First-principles data

Task: estimate the r2SCAN meta-GGA result for substitutional phosphorus on the carbon site in VTi$_2$CN$_2$ (I4mm) (1 of 5 replaced).
Answer: unit-cell edge length a 3.019 angstrom, c-axis lattice parameter 12.81 angstrom, average bond length at the dopant site (6 nearest neighbors) 2.283 angstrom and relative change in mean atomic volume 3.791 %